Simulation summary

According to LDA, Al replacing Sn (AlSn) (12-fold site) in tetragonal Sn₃Y₂Sb [I4₁/amd, No. 141] (1 of 12 replaced) has a density of states within about 0.4 eV of the Fermi level of 0.406 states/eV per atom.

According to r2SCAN, Y replacing Hf (YHf) in tetragonal HfScP₂ [I4₁/amd, No. 141] (1 of 8 replaced) has a substitution energy of -0.80 eV.

At the rev-vdW-DF2 level, monoclinic TaSn₂VTe₈ [P2/m, No. 10] shows a volume of 29.3 Å³ per atom.

At the PBEsol+DMFT level, tetragonal Co₂LaSrO₅ [P4/mmm, No. 123] shows a calculated band gap of 0.00 eV.

At the MACE-MPA-0 (machine-learned potential) level, monoclinic GaSc₂Y₃Se₆ [Cm, No. 8] shows a bulk modulus of 66 GPa.

At the HSE12s level, Mn replacing Ti (MnTi) (site 2 of 2) in trigonal Al₃AgTi₂ [P3m1, No. 156] (1 of 8 replaced) shows a spin polarisation near the Fermi level of 3.28 %, a net spin moment of the cell of 4.642 μB and a largest spin moment on one atom of 4.365 μB.

According to HSE06, rhombohedral Co₃Mn₃Si₂ (112̄0) [R3m, No. 160] (3.9-Å-thick slab) (remark: doubtful: it includes the strain energy of another functional's geometry) has a surface energy of 1.42 J/m².

At the HSE06 level, the (010) surface of Nb3W3Mo2 [Immm] (9.0 Å film) shows a calculated band gap of 0.00 eV.

At the r²SCAN+D4 level, a neutral Cd vacancy (site 4 of 6) in MgCd3S3Te [Cm] (32-atom cell, from the pure elements) shows a formation energy of 2.61 eV.

According to LDA, ScFe4As2 [P42/mnm] (remark: doubtful: it includes the strain energy of another functional's geometry) has a formation energy of -0.47 eV per atom.

According to r²SCAN+SOC, the (11-20) surface of Sc2TeS [P63/mmc] (9.5 Å film) has a density of states within about 0.4 eV of the Fermi level of 0.560 states/eV per atom.

According to LDA, Mg replacing Mn (MgMn) in hexagonal Al₉Mn₃Si [P6₃/mmc, No. 194] (1 of 6 replaced) (remark: doubtful: it includes the strain energy of another functional's geometry) has a substitution energy of 2.20 eV.

At the HSE06 level, CaCu3Ge4O12 [Im-3] shows a Poisson's ratio (Hill average) of 0.251, a longitudinal speed of sound in a polycrystal of 8.217 km/s, a transverse speed of sound in a polycrystal of 4.736 km/s and an elastic Debye temperature of 742.6 K.

At the PBEsol level, tetragonal ZnNi₁₄Nb [P4/mmm, No. 123] shows a density of states within about 0.4 eV of the Fermi level of 1.339 states/eV per atom, a spin polarisation near the Fermi level of -40.81 % and a largest spin moment on one atom of 0.725 μB.

According to HSE06, trigonal Co₄MoNb (101̄0) [P3̄m1, No. 164] (8.1-Å-thick slab) (remark: doubtful) has a net magnetic moment of 1.15 μB per atom.

According to r2SCAN, hexagonal Al₅NiSc₃ (101̄0) [P6̄2m, No. 189] (5.8-Å-thick slab) has a surface energy of 1.63 J/m².